DFT results

hybrid DFT (HSE06) predicts that monoclinic As₆MoWY₂ [No. 6] (remark: doubtful: it includes the strain energy of another functional's geometry) has an E_mix (ref. YWAs₃ and YMoAs₃, both P21/m) of 1.297 meV atom⁻¹.